Computed values

We ran MACE-MPA-0 (machine-learned potential) on Ag₃Al₂B₂NaS₈ (C2, monoclinic) (remark: doubtful: the cell and its end members may not have kept one structure) and found that its energy of mixing from Ag2AlBS4 and Na2AlBS4 in the I-4 structure is 8.368 meV/atom.